Q: What does PBE+D3(BJ) give for stishovite (silicon dioxide) in P42/mnm (remark: doubtful: it includes the strain energy of another functional's geometry)?
A: The total-energy difference E − E_P6322 is 65.03 meV atom⁻¹.